TiPtGe (space group P-6m2); DFT (r2SCAN); enthalpy of formation -0.80 eV/atom